Calculated properties

At the r²SCAN level, Si substituting for Al at the coincidence interface of NiAl(110) with bcc Ta(110) (most stable site, one solute atom per 0.70 nm², matched at 2:3 surface cells, rotated by 0°, Ta strained by 0.1% and 0.1%) (remark: an idealized interface, with no sites tried inside the Ta) shows a d_min(Si-Ni) at the Si solute of 2.35 angstrom, a d_min(Si-Ta) at the Si solute of 2.70 angstrom, a d_min(Si-Al) at the Si solute of 2.88 angstrom, an atoms-in-molecules (AIM) charge of the Si solute atom of -0.14 e and an atomic volume of the Si solute (Voronoi) of 12.2 Å^3.